Within PBEsol + spin-orbit coupling + Landauer transport, N at the Σ5 (310)[001] symmetric tilt boundary in body-centred cubic W (interstitial solute, 6.3×10¹⁴ atoms/cm²) (remark: the same calculation in r2SCAN missed its lab check on pure metals' clean boundaries; the solute changed the boundary's structure; may not be converged) is found to have a solute contribution to the specific grain boundary resistance of 0.59 fΩ m², a specific resistance of 1.83 fΩ m², a 1 − T̄ (T̄ = mean electron transmission probability) of 59.6 % and a conductance per area from the Landauer formula of 0.3261 ×10¹⁵ S/m².